Simulation summary

Formula	Symmetry	Case	Method	Remark	Surface energy [J/m²]
(010) Y7Pt2Se2 surface	Imm2	7.5 Å thick film	DFT (PBEsol)	-	1.54
MgIrZn	I4mm	(110) surface, 8.9 Å film	r2SCAN+SOC	doubtful: it includes the strain energy of another functional's geometry	1.58
(11-20) RbMgSbBr6 surface	P312	10.6 Å thick film	DFT (PBEsol)	-	0.16
(10-10) Mg5In surface	R32	9.5 Å thick film	r2SCAN+SOC	doubtful: it includes the strain energy of another functional's geometry	0.74